SnBiSbTe4 (R3m) by LDA => formation energy -0.19 eV per atom
rhombohedral Al2PSb (R3m, #160), neutral phosphorus-site vacancy, 28-atom simulation cell, with respect to the elemental phases by vdW-DF-cx (remark: doubtful: it includes the strain energy of another functional's geometry) => formation energy 3.31 eV